Computed values

When the reaction CH3CH2I* → C2H5* + I* on Ru(0001) precovered with 3.1 Me-amd per nm² (1.59 nm² cell, Me-amd: N,N'-dimethylacetamidinate) is calculated with rev-vdW-DF2, the dTS(C-I), breaking bond is 2.71 Å, the modulus of the imaginary harmonic frequency of the transition structure on a rigid slab is 58 1/cm, the net adsorbate charge at the transition state from Bader analysis is -0.25 e and the zero-point energy correction to the forward activation energy is -0.02 eV.